PBEsol+DMFT gives N-site B (B<sub>N</sub>) in Ba<sub>3</sub>FeN<sub>3</sub> [P6<sub>3</sub>/m] (substitution level 1/12) a largest lasting moment of a d shell in the paramagnet of 1.945 μB and a largest instantaneous moment of a d shell of 2.374 μB.

PBEsol+DMFT predicts that the neutral W vacancy (V<sub>W</sub>) (site 1 of 2) in ordered Hf<sub>0.5</sub>Ti<sub>0.5</sub>WO<sub>4</sub> [Imm2] (cell size N<sub>atoms</sub> = 36) has a largest lasting moment of a d shell in the paramagnet of 0.074 μB and a largest instantaneous moment of a d shell of 1.190 μB.

PBEsol+DMFT gives Hf<sub>4</sub>Ni<sub>4</sub>Bi<sub>3</sub>Sb [Fmm2] a largest lasting moment of a d shell in the paramagnet of 0.044 μB, a largest instantaneous moment of a d shell of 1.039 μB and a mass enhancement of the quasiparticles of 1.066.

PBEsol+DMFT predicts that B-site Se (Se<sub>B</sub>) in AlB2-type MoB<sub>2</sub> (12.5% Se-doped) has a largest lasting moment of a d shell in the paramagnet of 0.068 μB and a largest instantaneous moment of a d shell of 1.731 μB.

PBEsol+DMFT predicts that Sn-site In (In<sub>Sn</sub>) in Ta<sub>2</sub>Fe<sub>3</sub>Sn [P6<sub>3</sub>/mmc] (substitution level 1/6) has a largest lasting moment of a d shell in the paramagnet of 1.283 μB and a largest instantaneous moment of a d shell of 2.116 μB.

PBEsol+DMFT predicts that huntite-type LaFe<sub>3</sub>B<sub>4</sub>O<sub>12</sub> (remark: not the ground state) has a largest lasting moment of a d shell in the paramagnet of 4.729 μB and a largest instantaneous moment of a d shell of 4.754 μB.

PBEsol+DMFT gives Ba<sub>2</sub>Mn<sub>2</sub>As<sub>2</sub>O [C2/m] a largest lasting moment of a d shell in the paramagnet of 4.667 μB and a largest instantaneous moment of a d shell of 4.705 μB.

PBEsol+DMFT predicts that the (100) YRhBi<sub>2</sub> surface [P4/nmm] (4.5 Å thick layer) has a largest lasting moment of a d shell in the paramagnet of 0.025 μB, a largest instantaneous moment of a d shell of 1.177 μB and a mass enhancement of the quasiparticles of 1.040.

PBEsol+DMFT gives Mo<sub>3</sub>Al<sub>2</sub>C [P4<sub>1</sub>32] a largest lasting moment of a d shell in the paramagnet of 0.159 μB, a largest instantaneous moment of a d shell of 1.755 μB and a mass enhancement of the quasiparticles of 1.139.

PBEsol+DMFT gives the (11-20) BaNi<sub>3</sub> surface [R-3m] (4.1 Å thick layer) a largest lasting moment of a d shell in the paramagnet of 0.783 μB, a largest instantaneous moment of a d shell of 1.028 μB and a mass enhancement of the quasiparticles of 4.826.

PBEsol+DMFT predicts that Ge on the Ru site (Ge(Ru)) in Ba2LaRuO6 [R-3, rhombohedral] (1/4 substitution) (remark: not the ground state) has a largest lasting moment of a d shell in the paramagnet of 2.093 μB and a largest instantaneous moment of a d shell of 2.497 μB.

PBEsol+DMFT gives AgCrTiS4 [P2/m] a largest lasting moment of a d shell in the paramagnet of 2.942 μB and a largest instantaneous moment of a d shell of 3.200 μB.

PBEsol+DMFT predicts that the (101) Ru<sub>2</sub>ZnAl<sub>3</sub> surface [P4/mmm] (5.8 Å thick layer) has a largest lasting moment of a d shell in the paramagnet of 0.166 μB, a largest instantaneous moment of a d shell of 1.417 μB and a mass enhancement of the quasiparticles of 1.135.

PBEsol+DMFT predicts that Ni2ZnSn4 [C2/m] has a largest lasting moment of a d shell in the paramagnet of 0.037 μB, a largest instantaneous moment of a d shell of 0.942 μB and a mass enhancement of the quasiparticles of 1.091.

PBEsol+DMFT gives the neutral Ni vacancy (V<sub>Ni</sub>) (site 1 of 2) in CoNi<sub>2</sub>CuAl<sub>4</sub> [P4mm] (cell size N<sub>atoms</sub> = 32) a largest lasting moment of a d shell in the paramagnet of 0.307 μB and a largest instantaneous moment of a d shell of 1.342 μB.

PBEsol+DMFT predicts that Co-site Mg (Mg<sub>Co</sub>) in Heusler NbCo<sub>2</sub>Al [Fm-3m] (12.5% Mg-doped) has a largest lasting moment of a d shell in the paramagnet of 0.839 μB and a largest instantaneous moment of a d shell of 1.727 μB.

PBEsol+DMFT predicts that the (100) surface of VFePt2 [Pmmn] (4.3 Å film) has a largest lasting moment of a d shell in the paramagnet of 2.490 μB and a largest instantaneous moment of a d shell of 2.736 μB.

PBEsol+DMFT gives the (100) surface of NiTa2O6 [P42/mnm] (9.5 Å film) a largest lasting moment of a d shell in the paramagnet of 1.879 μB and a largest instantaneous moment of a d shell of 1.915 μB.

PBEsol+DMFT predicts that Co-site Ir (Ir<sub>Co</sub>) (next to 4 Co and 8 Pt) in FeCo<sub>3</sub>Pt<sub>4</sub> [I4/mmm] (substitution level 1/12) has a largest lasting moment of a d shell in the paramagnet of 2.706 μB and a largest instantaneous moment of a d shell of 2.893 μB.

PBEsol+DMFT gives a slab model of the (100) surface of Co<sub>3</sub>Si (thickness ≈ 8 Å, Fe substituted for the outermost Co) (remark: doubtful: the cells may differ in a second way, such as a distortion that only some of them made, so their differences needn't come from the stated change) a largest lasting moment of a d shell in the paramagnet of 2.207 μB.

PBEsol+DMFT gives Mn<sub>3</sub>Ge [Pm-3m] a largest lasting moment of a d shell in the paramagnet of 1.933 μB and a largest instantaneous moment of a d shell of 2.616 μB.

PBEsol+DMFT predicts that Ir-site Au (Au<sub>Ir</sub>) in Cr<sub>5</sub>Ir [P4/mmm] (substitution level 1/4) has a largest lasting moment of a d shell in the paramagnet of 1.324 μB and a largest instantaneous moment of a d shell of 2.479 μB.

PBEsol+DMFT predicts that P-site S (S<sub>P</sub>) in FePdP [P4/nmm] (substitution level 1/8) has a largest lasting moment of a d shell in the paramagnet of 0.437 μB and a largest instantaneous moment of a d shell of 1.706 μB.

PBEsol+DMFT predicts that CrRh<sub>6</sub>Ga [P4/mmm] has a largest lasting moment of a d shell in the paramagnet of 1.130 μB and a largest instantaneous moment of a d shell of 2.400 μB.